| crystal | method | remark | 0 K thermochemical threshold energy [eV] |
|---|---|---|---|
| the gas-phase ion-pair formation e⁻ + TeO2Br → TeOBr⁺ + O⁻ + e⁻ | CCSD(T)//ωB97X-D3(BJ) | not checked against measurements | 9.94 |